BaNdReN4 (P21/m) by r²SCAN -> energy separation ΔE to the next valence band 0.19 eV
Na2N2O3·H2O (Pbcm, no. 57) by r²SCAN -> energy separation ΔE to the next valence band 0.00 eV
In4SnSe7 (Pmn21) by r²SCAN+rVV10 -> energy separation ΔE to the next valence band 0.00 eV
Rb2KHfOF5 (I4mm, no. 107) by r²SCAN -> energy separation ΔE to the next valence band 0.00 eV
ErYO2Te (P2_1/m, no. 11) by r²SCAN -> energy separation ΔE to the next valence band 0.27 eV
mercury gallium aluminum telluride HgGaAlTe4 (I-4, no. 82) by r²SCAN+rVV10 -> energy separation ΔE to the next valence band 0.00 eV
C16H20ClNO2 (P-1, no. 2) by r²SCAN+rVV10 -> energy separation ΔE to the next valence band 0.00 eV
Ba6W2ON6 (R-3, no. 148) by r²SCAN -> energy separation ΔE to the next valence band 0.05 eV